{"compound": "Cu", "space_group": "Fm-3m", "measured": "resistivity 1.67 μΩ cm (293 K, bulk)", "method": "phonons alone in r²SCAN, at 300 K", "electron mean free path λ at 300 K (r2SCAN, with any SOC correction) [nm]": 40.1, "ρph(300 K) [μΩ·cm]": 1.69}